Computed values

Task: estimate the MACE-MPA-0 (machine-learned potential) result for Co5Pt4Pd [P4/mmm].
Answer: bulk modulus 223 GPa

Task: estimate the revPBE result for C [Fd-3m].
Answer: bulk modulus 434 GPa
Experimentally, it has a bulk modulus of 435 GPa (diamond).

Task: estimate the rigid-ion Morse (force field) result for MgO.
Answer: bulk modulus 169 GPa
Measurements on it find a bulk modulus of 162.2 GPa (periclase, adiabatic, ultrasonic).

Q: What does MACE-MPA-0 (machine-learned potential) give for monoclinic ordered Mg0.5Cd0.5SnSi2O6 [C2, #5]?
A: The bulk modulus is 95 GPa.

Task: estimate the SevenNet-0 (machine-learned potential) result for orthorhombic MgO5SiSn [Amm2, #38].
Answer: bulk modulus 158 GPa

Task: estimate the PET-OMat-S (machine-learned potential) result for rhombohedral MnNb [R-3m, #166].
Answer: bulk modulus 191 GPa

Q: What does PET-OMat-S (machine-learned potential) give for trigonal CMoTi [P3m1, #156]?
A: The bulk modulus is 210 GPa.

Q: What does GGA-PBEsol give for trigonal ordered W0.5Mo0.5N [P3m1, #156]?
A: The bulk modulus is 302 GPa.

Task: estimate the PET-OMat-S (machine-learned potential) result for orthorhombic GaIn2P3 [Cmc21, #36].
Answer: bulk modulus 64 GPa

Task: estimate the SevenNet-l3i5 (machine-learned potential) result for monoclinic ordered In0.625Al0.25Ga0.125P0.375Sb0.625 [Pm, #6].
Answer: bulk modulus 46 GPa

Task: estimate the MACE-MPA-0 (machine-learned potential) result for orthorhombic Pb6SSeTe4 [Cmmm, #65].
Answer: bulk modulus 39 GPa

Task: estimate the GGA-PBE result for cubic CrW3 [Fm-3m, #225].
Answer: bulk modulus 288 GPa

Task: estimate the PET-OMat-S (machine-learned potential) result for tetragonal ordered ScAuSn0.5Ge0.5 [P-4m2, #115].
Answer: bulk modulus 86 GPa

Task: estimate the MACE-MPA-0 (machine-learned potential) result for Cd2MnS3 [Imm2].
Answer: bulk modulus 52 GPa

Task: estimate the PBE+D3(BJ) result for hexagonal MoNbSe2Te2 [P-6m2, #187].
Answer: bulk modulus 55 GPa

Task: estimate the SevenNet-0 (machine-learned potential) result for Li2Al2SiGe3O12 [P1].
Answer: bulk modulus 114 GPa

Q: What does MACE-MPA-0+D3(BJ) (machine-learned potential) give for triclinic ordered Hg0.25Mg0.125Zn0.625S0.5Te0.5 [P1, #1]?
A: The bulk modulus is 48 GPa.

Task: estimate the SevenNet-l3i5 (machine-learned potential) result for tetragonal Cs2I6PbSn [P4/mmm, #123].
Answer: bulk modulus 20 GPa

Q: What does MACE-MPA-0 (machine-learned potential) give for Cs4Te5Se [Cm] (remark: doubtful: it relaxed to a cell whose proportions differ from the given one's by over 8%)?
A: The bulk modulus is 10 GPa.

Task: estimate the GGA-PBE result for orthorhombic ordered Na2AuSb0.5As0.5 [Amm2, #38].
Answer: bulk modulus 27 GPa

Task: estimate the PET-OMat-S+D3(BJ) (machine-learned potential) result for monoclinic HfO8Ti2V [Cm, #8].
Answer: bulk modulus 158 GPa

Task: estimate the PET-MAD-S 1.6 (machine-learned potential) result for VWN2 [P-6m2].
Answer: bulk modulus 306 GPa

Task: estimate the PET-MAD-S 1.6+D3(BJ) (machine-learned potential) result for BiSb3Se4Te2 [Pm].
Answer: bulk modulus 34 GPa

Task: estimate the GGA-PBEsol result for rhombohedral Cd2MgO6Zn3 [R3, #146].
Answer: bulk modulus 119 GPa

Q: What does GGA-PBEsol give for tetragonal AgCuI2 [P-4m2, #115]?
A: The bulk modulus is 41 GPa.

Q: What does PET-OMat-S (machine-learned potential) give for hexagonal Cu5W [P6322, #182]?
A: The bulk modulus is 164 GPa.

Task: estimate the PET-OMat-S (machine-learned potential) result for monoclinic Al2Ni3Sb2 [Cm, #8].
Answer: bulk modulus 114 GPa

Task: estimate the GGA-PBEsol result for monoclinic CGe3Si3Sn [Cm, #8].
Answer: bulk modulus 89 GPa

Task: estimate the GGA-PBEsol result for orthorhombic HfNTi [Cmmm, #65].
Answer: bulk modulus 212 GPa

Task: estimate the WC result for tetragonal Li4N2Sr [I41/amd, #141].
Answer: bulk modulus 57 GPa

Q: What does PBE+D3(BJ) give for ZrTi2SnTe8 [P2/m]?
A: The bulk modulus is 36 GPa.

Task: estimate the SevenNet-0 (machine-learned potential) result for monoclinic C3GeSiSn [Cm, #8].
Answer: bulk modulus 170 GPa